Computed values

* bare Ru(0001) surface, reaction HfCp(NMe2)3 → C11H22HfN3* + H* (by C-H scission; HfCp(NMe2)3 = (cyclopentadienyl)tris(dimethylamido)hafnium) at a full inhibitor layer of HCOOH (bound by HCOOH → CHO2* + ½ H2; 7.6 per nm²), 1.57 nm² surface unit cell: r2SCAN+rVV10 (remark: an unconfirmed saddle; the inhibitors move aside, over an unknown barrier) QTAIM charge of the reacting Ru atom at the transition state 0.08 e, QTAIM charge of the reacting C atom at the transition state 0.55 e, QTAIM charge of the reacting H atom at the transition state -0.16 e